Simulation summary

intermetallic Sc5Ag4Cd (P4/mmm, #123); optB86b-vdW; volume 20.0 Å3/atom
intermetallic Ag5Sn2 (P-1, #2); TM; N(E) within ~0.2 eV of E_F 0.324 states/eV per atom
C6H18Br2N2Pd (C2/m, #12); hybrid DFT (HSE06); computed lowest direct band-gap energy E_dir 3.523 eV
strontium tin zirconium oxide SrSnZr2O6 (R3, #146), P = 4 GPa; hybrid DFT (HSE06); conduction-band effective mass 0.74 m₀
silica (Cc, #9), biaxial ε_∥ = +0.75%, (001) plane; DFT-PBEsol (remark: doubtful); direction-averaged hole mass m_h (harmonic mean) 2.472 m₀
intermetallic Lu5Ru4In (P4/mmm, #123), same cell size and shape as Sc5Ru4In; DFT (r2SCAN); C33 222.2 GPa; C44 75.21 GPa; Poisson's ratio from the Hill-averaged bulk and shear moduli 0.325; aggregate compressional wave velocity V_P 4.492 km s⁻¹; aggregate shear-wave velocity V_S 2.286 km s⁻¹; Debye temperature from elastic constants 293.6 K
Sc2CI2 (R-3m, #166), starting from the R-3m structure; HSE06+D3; computed lowest direct band-gap energy E_dir 1.935 eV; structural energy difference relative to the P-3m1 form 0.36 meV/atom
C6H18Si2Po (C2/c); HSE06+D3; average distance from the Po site to its 2 nearest neighbors 2.609 angstrom
intermetallic CoAg (R-3m, #166), P = 4 GPa; DFT-PBEsol (remark: doubtful); magnetocrystalline anisotropy energy (positive for an easy axis) -0.096 meV/atom; magnetocrystalline anisotropy energy density (positive for an easy axis) -1.150 MJ/m³
MgAg2TeSe4 (P2/m, #10); SCAN+rVV10; N(E) within ~0.4 eV of E_F 0.271 states/eV per atom
Ba4Sn2As5 (P2/m); PET-OMat-S (machine-learned potential); bulk modulus B_0 32 GPa
HgMn3Se3Te (P3m1); DFT-PBEsol (remark: not the ground state); bulk modulus B_0 47 GPa